First-principles data

With optB86b-vdW on r²SCAN geometries, we obtain for Fe dissolved in RhAl in Pm-3m, No. 221 (chemical potentials bounded by the elemental phases or spontaneous vacancy formation, competing compounds not considered) (remark: the same calculation in r2SCAN missed its lab check; this route is in doubt) an equilibrium activation energy of diffusion by Rh vacancies, from its most stable site (Rh-rich) of 6.79 eV and an equilibrium activation energy of diffusion by Rh vacancies, from its most stable site (Al-rich) of 3.86 eV. With optB86b-vdW on r²SCAN geometries, we obtain for Ru dissolved in RhSi in Pnma, No. 62 (chemical potentials bounded by the elemental phases or spontaneous vacancy formation, competing compounds not considered) (remark: the same calculation in r2SCAN missed its lab check) an equilibrium activation energy of diffusion by Rh vacancies, from its most stable site (Rh-rich) of 5.41 eV and an equilibrium activation energy of diffusion by Rh vacancies, from its most stable site (Si-rich) of 3.84 eV.